According to r2SCAN, Ca3Co7B2 (#166) has a net magnetization of 0.00 Bohr magnetons per atom. At the r2SCAN level, Ni2ZrSi (#194) shows a net magnetization of 0.06 Bohr magnetons per atom.